Computed values

Compound & Symmetry & Method & Mean atomic volume [Å3/atom] \\
\hline
Ba$_{3}$Cd$_{3}$SbAs$_{2}$H$_{3}$ & R3, no. 146 & HSE06 & 24 \\
In$_{5}$Sb$_{3}$S$_{3}$ & Pmm2, no. 25 & PBEsol & 33 \\